Computed values

La3Ag2 (I4/mmm, #139) by r2SCAN => electrons per atom (filled shells, La 5d) 2.3, band centre from the Fermi level (filled shells, La 5d) -1.34 eV, electrons per atom (filled shells, La 4f) 0.1, band centre from the Fermi level (filled shells, La 4f) -1.16 eV, electrons per atom (filled shells, Ag 4d) 9.7, band centre from the Fermi level (filled shells, Ag 4d) -5.05 eV
BaNi2Ge (R-3m, #166) by r2SCAN => electrons per atom (filled shells, Ge 4p) 3.6, band centre from the Fermi level (filled shells, Ge 4p) -3.30 eV
Pb8Cd(BO3)6 (R-3, #148) by r2SCAN => electrons per atom (filled shells, Pb 6s) 1.8, band centre from the valence band top (filled shells, Pb 6s) -5.45 eV, electrons per atom (filled shells, Pb 6p) 1.0, band centre from the valence band top (filled shells, Pb 6p) -2.89 eV, electrons per atom (filled shells, Cd 4d) 9.9, band centre from the valence band top (filled shells, Cd 4d) -6.15 eV
AmTiSbO6 (P312) by r2SCAN => electrons per atom (filled shells, Sb 5s) 0.7, band centre from the valence band top (filled shells, Sb 5s) -9.25 eV, electrons per atom (filled shells, Sb 5p) 1.0, band centre from the valence band top (filled shells, Sb 5p) -6.26 eV, electrons per atom (filled shells, O 2p) 4.9, band centre from the valence band top (filled shells, O 2p) -3.98 eV
Sc3TaN4 (Cmmm) by r2SCAN => electrons per atom (filled shells, Sc 3d) 1.5, band centre from the Fermi level (filled shells, Sc 3d) -4.25 eV, electrons per atom (filled shells, Ta 5d) 3.0, band centre from the Fermi level (filled shells, Ta 5d) -4.76 eV, electrons per atom (filled shells, N 2p) 4.2, band centre from the Fermi level (filled shells, N 2p) -4.90 eV
YInV2O8 (I-4m2, #119) by r2SCAN => electrons per atom (filled shells, Y 4d) 1.1, band centre from the valence band top (filled shells, Y 4d) -2.59 eV, electrons per atom (filled shells, In 5s) 0.5, band centre from the valence band top (filled shells, In 5s) -5.25 eV, electrons per atom (filled shells, In 5p) 0.6, band centre from the valence band top (filled shells, In 5p) -3.59 eV
Ti5ZnGa4 (P4/mmm, #123) by r2SCAN => electrons per atom (filled shells, Ti 3d) 3.0, band centre from the Fermi level (filled shells, Ti 3d) -1.59 eV, electrons per atom (filled shells, Zn 3d) 9.9, band centre from the Fermi level (filled shells, Zn 3d) -7.29 eV, electrons per atom (filled shells, Ga 4s) 1.1, band centre from the Fermi level (filled shells, Ga 4s) -7.03 eV
In2WO6 (Pnnm, #58) by r2SCAN => electrons per atom (filled shells, In 5s) 0.5, band centre from the valence band top (filled shells, In 5s) -4.84 eV, electrons per atom (filled shells, In 5p) 0.6, band centre from the valence band top (filled shells, In 5p) -3.15 eV, electrons per atom (filled shells, W 5d) 3.0, band centre from the valence band top (filled shells, W 5d) -4.11 eV
FeCrTe4 (P2/m) by r2SCAN+rVV10 => electrons per atom (filled shells, Te 5p) 4.3, band centre from the Fermi level (filled shells, Te 5p) -2.92 eV
Ba4AgIn3 (P4/mmm) by r2SCAN => electrons per atom (filled shells, Ba 5p) 6.0, band centre from the Fermi level (filled shells, Ba 5p) -14.16 eV, electrons per atom (filled shells, Ag 4d) 9.9, band centre from the Fermi level (filled shells, Ag 4d) -4.68 eV, electrons per atom (filled shells, In 5s) 1.7, band centre from the Fermi level (filled shells, In 5s) -5.02 eV
RhTaO4 (Cmmm, #65) by r2SCAN => electrons per atom (filled shells, Rh 4d) 7.2, band centre from the Fermi level (filled shells, Rh 4d) -2.81 eV, electrons per atom (filled shells, Ta 5d) 2.3, band centre from the Fermi level (filled shells, Ta 5d) -6.09 eV, electrons per atom (filled shells, O 2p) 4.9, band centre from the Fermi level (filled shells, O 2p) -5.03 eV
Sc4FeGa12 (Im-3m, #229) by r2SCAN => electrons per atom (filled shells, Sc 3d) 2.0, band centre from the Fermi level (filled shells, Sc 3d) -2.27 eV, electrons per atom (filled shells, Fe 3d) 6.9, band centre from the Fermi level (filled shells, Fe 3d) -2.59 eV, electrons per atom (filled shells, Ga 4s) 1.1, band centre from the Fermi level (filled shells, Ga 4s) -6.59 eV
Cs3Sr2PaS6 (C2/m, #12) by r2SCAN+rVV10 => electrons per atom (filled shells, Cs 5p) 6.0, band centre from the valence band top (filled shells, Cs 5p) -7.67 eV, electrons per atom (filled shells, Pa 6d) 2.8, electrons per atom (filled shells, Pa 5f) 1.6, band centre from the valence band top (filled shells, Pa 5f) -0.61 eV, electrons per atom (filled shells, S 3p) 5.0
Sr3Pd4Al7 (C2/m, #12) by r2SCAN => electrons per atom (filled shells, Pd 4d) 9.4, band centre from the Fermi level (filled shells, Pd 4d) -3.57 eV, electrons per atom (filled shells, Al 3p) 2.4, band centre from the Fermi level (filled shells, Al 3p) -2.84 eV
Cu2SnI4 (C2/m, #12) by r2SCAN+rVV10 => electrons per atom (filled shells, Cu 3d) 9.8, band centre from the valence band top (filled shells, Cu 3d) -1.59 eV, electrons per atom (filled shells, Sn 5s) 2.0, band centre from the valence band top (filled shells, Sn 5s) -5.92 eV, electrons per atom (filled shells, Sn 5p) 1.7, electrons per atom (filled shells, I 5p) 5.3
LiTlSnS2 (C2/m, #12) by r2SCAN+rVV10 => electrons per atom (filled shells, S 3p) 4.8, band centre from the valence band top (filled shells, S 3p) -2.77 eV